Simulation summary

With DFT (r2SCAN), we obtain for AuCoCuNi₂ [P4mm, no. 99] ((001) in-plane biaxial strain of -1.6%) a magnetic moment of 0.6 Bohr magnetons per atom.

Calculations on TaCo2 [I4/mmm] with PBEsol+DMFT yield a maximum long-time d-shell magnetic moment in the paramagnetic phase of 0.800 μB, a largest instantaneous d-shell magnetic moment of 1.572 μB and a quasiparticle mass enhancement of 2.518.

With SevenNet-l3i5 (machine-learned potential), we obtain for Al₄CoCuTi₂ [R3̄m, no. 166] an atomic volume of 14 Å^3/atom.

Calculations on AgSnGaF6 [P3] (-1.5% biaxial strain in the (0001) plane) with r²SCAN+rVV10 yield a strain along the (0001) plane normal of 1.350 %.

With DFT (r2SCAN), we obtain for N₂RuTaZr [R3m, no. 160] an atomic volume of 12 Å^3/atom.

Calculations on Mn2CoInN [P4/mmm] (-2% biaxial strain in the (001) plane) with DFT (r2SCAN) yield a theoretical electronic band gap of 0.0 eV.

Calculations on aluminum nitride [Fmm2, no. 42] with DD-r²SCANH yield a theoretical electronic band gap of 3.2 eV. In experiments on AlN (2H, P63mc), the band gap is 6.2 eV (direct).

Calculations on CoNi₇ [Fm3̄m, no. 225] with DFT-PBEsol yield a min. optical phonon freq. at Γ (imag. as negative) of 148.3 cm-1.

Calculations on CuAlSSe [C2] with DFT (r2SCAN) yield an atomic volume of 20 Å^3/atom.

With PET-OMAD-S (machine-learned potential), we obtain for L11 PtCu [R-3m] (+1.6% biaxial strain in the (10-10) plane) a strain-induced change in total energy of 6.835 meV atom⁻¹ and an average of the two in-plane principal stresses (tension taken as positive) of 4.972 GPa.

With hybrid DFT (HSE06), we obtain for BiCl₆KMn [P312, no. 149] (ferromagnetic order) a max. atomic spin moment ms of 4.577 μB.

Calculations on AgCsS₃ [C2/c, no. 15] ((001) in-plane biaxial strain of +1%) with DFT (r2SCAN) yield an electron band mass of 0.54 mₑ.

Calculations on Cr₂Cu₂S₆Sb [C2/m, no. 12] (120° spiral spin structure) with DFT (LDA) yield a magnetic moment of 0.0 Bohr magnetons per atom.

With AM05, we obtain for GaMn₂Nb [Fm3̄m, no. 225] ((111)-layered antiferromagnetic order) a DOS within ~0.4 eV of EF of 1.381 states/eV per atom and a max. atomic spin moment ms of 0.000 μB.

With r²SCAN+SOC, we obtain for WFeIr2 [P4/mmm] (on the lattice of NbFeIr2) a theoretical electronic band gap of 0.0 eV.

Calculations on bismuth oxyselenide [I4/mmm, no. 139] (uniaxially strained by -1.6% along [100]) with PET-OMat-S (machine-learned potential) yield a strain-induced change in total energy of 1.843 meV atom⁻¹ and a stress along the uniaxial loading direction (positive for tension) of -1.758 GPa.

With DD-RSH-CAM, we obtain for KBa2O6I [Fm-3m] a theoretical smallest direct gap of 6.700 eV.

Calculations on Ag₃Ru₄ [R3̄m, no. 166] (biaxially strained by +2% in the (0001) plane, cell otherwise fixed) with DFT (r2SCAN) yield a DOS within ~0.2 eV of EF of 0.953 states/eV per atom, a strain-induced change in total energy of 17.21 meV atom⁻¹ and an average of the two in-plane principal stresses (tension taken as positive) of 9.034 GPa.

With TASK, we obtain for C12H8AgN5O3 [C2] (at 4 GPa) (remark: doubtful) an orientationally averaged effective hole mass (harmonic average) of 4.550 mₑ.

With hybrid DFT (HSE06), we obtain for CaY2ZrO6 [R3] (+2.25% shear strain between [0001] and [11-20]) a theoretical smallest direct gap of 6.423 eV, a strain-induced change in total energy of 1.466 meV atom⁻¹ and a shear stress component of 1.487 GPa.

With WC, we obtain for ordered Mg₀.₂₅Cd₀.₅Zn₀.₂₅Te [Pmm2, no. 25] an atomic volume of 32 Å^3/atom.

Calculations on BaSrTiRuO6 [F-43m] with DFT-PBEsol yield a theoretical electronic band gap of 0.0 eV.

Calculations on Al₂C₂Ta [C2/m, no. 12] (C2/m site ordering) with hybrid DFT (HSE06) (remark: doubtful: it includes the strain energy of another functional's geometry) yield a formation energy of 0.0 eV per atom.

Calculations on C₃NbTi₂W [Cm, no. 8] (biaxially strained by +2.4% in the (001) plane, cell otherwise fixed) with DFT-PBEsol yield a strain-induced change in total energy of 20.99 meV atom⁻¹ and an average of the two in-plane principal stresses (tension taken as positive) of 11.75 GPa.